At the PBE0-D3(BJ)/SMD//B3LYP-D4 with no outer waters level, the aqueous ligand exchange [Ga(H2O)6]³⁺ + C4H4O6²⁻ → [Ga(C4H4O6)(H2O)4]⁺ + 2 H2O (ligand, in any protonation state: L-tartrate) (remark: the same calculation in ωB97M-V/SMD missed its lab check; the method's mean absolute error on like measurements is 8.8 log units) shows a common logarithm of the equilibrium binding constant at 25 °C of 20.1. At the PBE0-D3(BJ)/SMD//B3LYP-D4 with no outer waters level, the aqueous equilibrium [HfF6]²⁻ + F⁻ ⇌ [HfF7]³⁻ (remark: the same calculation in ωB97M-V/SMD missed its lab check; the method's mean absolute error on like measurements is 8.8 log units) shows a common logarithm of the equilibrium binding constant at 25 °C of -4.2. At the PBE0-D3(BJ)/SMD//B3LYP-D4 with 12 explicit outer waters level, the reaction [Co(H2O)6]²⁺ + C2H4NO2⁻ ⇌ [Co(C2H4NO2)(H2O)4]⁺ + 2 H2O in aqueous solution (ligand, in any protonation state: acetohydroxamate) (remark: the same calculation in ωB97M-V/SMD missed its lab check; the method's mean absolute error on like measurements is 2.2 log units) shows a common logarithm of the equilibrium binding constant at 25 °C of 8.5. According to ωB97M-V/SMD//B3LYP-D4 with 12 explicit outer waters, the conversion of aqueous [Co(H2O)6]²⁺ to [Co(C6H4N3)(H2O)5]⁺ by uptake of C6H4N3⁻ and loss of H2O (ligand, in any protonation state: benzotriazole) (remark: this method missed its lab check; the method's mean absolute error on like measurements is 1.8 log units) has a common logarithm of the equilibrium binding constant at 25 °C of 4.0 and a ΔG°_rxn(25 °C) of -23.0 kJ/mol.